Task: estimate the r2SCAN with HSE06 band edges result for a selenium dopant on a phosphorus site in HgP2 [No. 96] (8b lattice site, (x, y, z) = (0.02, 0.02, 0.63), growth limit where this defect forms most easily).
Answer: formation energy with the Fermi level at midgap 0.88 eV

Q: What does r2SCAN+rVV10 give for the MgSrBaSbP(130) surface [No. 36] (Sr-terminated, with Mg beneath, from the bulk band edges)?
A: The electron affinity (EA) is 2.13 eV.

Task: estimate the r2SCAN with HSE06 band edges result for an aluminum dopant on a zinc site in Sn2ZnO5 [No. 63].
Answer: charge-state transition level (0/+) referenced to the VBM 2.72 eV and charge-state transition level (0/+) under the CBM 0.02 eV

Q: What does r2SCAN+U give for a neutral vacancy on the oxygen sublattice in FeAsO4 [No. 2] (2i site at (0.26, 0.29, 0.48), O-rich conditions)?
A: The ΔM_net is 0.0 Bohr magnetons.

Task: estimate the r2SCAN with HSE06 band edges result for a sulfur interstitial in ZnP2S6 [No. 15] (remark: further charges may be stable).
Answer: charge-state transition level (-/0) referenced to the VBM 2.27 eV, charge-state transition level (-/0) under the CBM 0.78 eV, charge-state transition level (2-/-) referenced to the VBM 2.92 eV and charge-state transition level (2-/-) under the CBM 0.13 eV

Task: estimate the r2SCAN result for the (110) surface of PuSn3 [Pm-3m] (ending in half a plane of Sn over PuSn).
Answer: E_vac − EF 3.99 eV

Task: estimate the r2SCAN result for the Ti2Bi2O7(010) surface [No. 12] (Bi-terminated, with 2 O beneath, from the bulk band edges).
Answer: electron affinity (EA) 2.64 eV

Task: estimate the DD-RSH-CAM result for a lanthanum dopant on a barium site in Bi2CaBa2 [No. 36] (4a site at (0, 0.04, 0)).
Answer: charge-state transition level (0/+) referenced to the VBM 1.45 eV and charge-state transition level (0/+) under the CBM 0.02 eV

Q: What does r2SCAN+rVV10 give for HgAuSe [C2/m]?
A: The exfoliation energy E_exf with the layer frozen at its bulk geometry is 36.0 meV Å⁻², the bulk layer spacing d is 2.46 Å and the closest interlayer contact distance is 3.19 Å.

Q: What does r2SCAN with HSE06 band edges give for a magnesium dopant on a gallium site in wolframite-type TaGaO4?
A: The charge-state transition level (-/0) referenced to the VBM is 0.92 eV and the charge-state transition level (-/0) under the CBM is 4.22 eV.

Task: estimate the r2SCAN result for the (011) surface of ZrMnIr [Imma] (ending in Mn2Ir over Zr).
Answer: E_vac − EF 4.46 eV

Task: estimate the r2SCAN result for the Ir2SrP2(10-10) surface [No. 154] (P-terminated, with Sr beneath and, on the other side, P-terminated, with IrP beneath).
Answer: surface energy averaged over both terminations 1.28 J m⁻² and mean surface stress (fxx + fyy)/2 (tension positive) 1.4 N/m

Task: estimate the r2SCAN with HSE06 band edges result for substitutional magnesium in diamond-cubic Ge (remark: further charges may be stable).
Answer: number of unpaired electrons (q = 0) 0.00, number of unpaired electrons (q = -1) 1 and number of unpaired electrons (q = -2) 0.00

Q: What does r2SCAN give for the arsenopyrite-type RuSbS(100) surface (S-terminated, with Ru beneath, from the bulk band edges)?
A: The electron affinity (EA) is 4.11 eV.

Task: estimate the r2SCAN+rVV10 with HSE06 band edges result for a nitrogen dopant on a tellurium site in AlCd2AgTe4 [No. 121] (under the most favorable growth conditions for the defect).
Answer: formation energy at the VBM for charge state +1 5.20 eV, formation energy at the VBM for charge state 0 4.49 eV and formation energy at the VBM for charge state -1 4.55 eV

Q: What does r2SCAN+rVV10 with HSE06 band edges give for a selenium dopant on an iodine site in RhTe6I3 [No. 167] (remark: further charges may be stable)?
A: The charge-state transition level (-/0) referenced to the VBM is 0.40 eV and the charge-state transition level (-/0) under the CBM is 1.03 eV.

Task: estimate the r2SCAN result for the GaSi23(100) surface [No. 223] (GaSi6-terminated, with 2 Si beneath).
Answer: E_vac − EF 4.73 eV

Q: What does r2SCAN give for the Pt2Ca5(001) surface [No. 15] (terminated by half a plane of Ca, with Ca and CaPt beneath)?
A: The surface energy averaged over both terminations is 0.79 J m⁻² and the mean surface stress (fxx + fyy)/2 (tension positive) is 1.0 N/m.

Task: estimate the r2SCAN result for the Nb6SbTe(111) surface [No. 200] (terminated by half a plane of Sb, with 3 Nb beneath).
Answer: E_vac − EF 3.78 eV

Q: What does r2SCAN give for the TiCu2S3(100) surface [No. 12] (Cu-terminated, with S beneath, from the bulk band edges)?
A: The ionization potential is 4.85 eV.

Q: What does PBE0 give for a defect pair of a magnesium dopant on a hafnium site and a copper interstitial defect in baddeleyite-type HfO2?
A: The complex binding energy (Mg_Hf^0 + Cu_i^2+ -> (Mg_Hf–Cu_i)^2+, isolated defects minus complex) is 0.67 eV, the complex binding energy (Mg_Hf^- + Cu_i^2+ -> (Mg_Hf–Cu_i)^+, isolated defects minus complex) is 2.05 eV, the complex binding energy (Mg_Hf^2- + Cu_i^2+ -> (Mg_Hf–Cu_i)^0, isolated defects minus complex) is 1.96 eV, the complex binding energy (Mg_Hf^2- + Cu_i^+ -> (Mg_Hf–Cu_i)^-, isolated defects minus complex) is 1.22 eV and the complex binding energy (Mg_Hf^2- + Cu_i^- -> (Mg_Hf–Cu_i)^3-, isolated defects minus complex) is 0.26 eV.

Task: estimate the r2SCAN with HSE06 band edges result for a zirconium dopant on an yttrium site in Ga5Y3O12 [No. 230] (remark: further charges may be stable).
Answer: charge-state transition level (0/+) referenced to the VBM 4.49 eV and charge-state transition level (0/+) under the CBM 0.86 eV

Task: estimate the r2SCAN with HSE06 band edges result for a chlorine dopant on a sulfur site in Rh2BaGe4S6 [No. 61] (8c site at fractional coordinates (0.0, 0.55, 0.0), growth optimized for forming this defect).
Answer: formation energy with the Fermi level at midgap 0.92 eV

Task: estimate the r2SCAN with HSE06 band edges result for O vacancy in rhombohedral YOF [R-3m] (remark: further charges may be stable).
Answer: emission FWHM at 300 K for hole capture in charge state +1 0.80 eV

Q: What does HSE06 give for the ZnLaB5O10(10-1) surface [No. 14] (O-terminated, with B (out of BO2), 2 O (out of BO2) and O beneath, from the bulk band edges)?
A: The electron affinity (EA) is 1.38 eV.

Q: What does HSE06 give for a nitrogen dopant on a sulfur site in BaS2 [No. 15]?
A: The charge-state transition level (0/+) referenced to the VBM is 1.06 eV, the charge-state transition level (0/+) under the CBM is 1.64 eV, the charge-state transition level (-/0) referenced to the VBM is 2.09 eV and the charge-state transition level (-/0) under the CBM is 0.62 eV.

Q: What does r2SCAN give for a neutral vacancy on the zinc sublattice in Zn4B6O13 [No. 217] (Zn-rich chemical potentials)?
A: The defect formation enthalpy ΔHf is 6.72 eV.

Task: estimate the r2SCAN result for the RuAgO4(101) surface [No. 88] (Ag-terminated, with O beneath).
Answer: E_vac − EF 5.34 eV

Q: What does r2SCAN with HSE06 band edges give for a sulfur dopant on a nitrogen site in pyrite-type GeN2 [No. 205] (equilibrated with the crystal's decomposition phases) (remark: further charges may be stable)?
A: The formation energy with the Fermi level at midgap is 4.01 eV.

Q: What does r2SCAN+rVV10 give for the MnSmCsSe3(011) surface [No. 63] (Mn-terminated, with Se beneath)?
A: The outward shift δz of outer Mn atoms with respect to mid-slab is -0.17 Å.

Task: estimate the r2SCAN result for a neutral vacancy on the boron sublattice in MgB4 [No. 62] (8d site (0.13, 0.06, 0.44), B-rich conditions).
Answer: defect formation enthalpy ΔHf 3.05 eV

Q: What does DD-RSH-CAM give for P on Si's site in orthorhombic BeSiN2 [Pna21]?
A: The charge-state transition level (-/+) referenced to the VBM is 5.97 eV, the charge-state transition level (-/+) under the CBM is 1.54 eV, the charge-state transition level (3-/-) referenced to the VBM is 6.84 eV and the charge-state transition level (3-/-) under the CBM is 0.67 eV.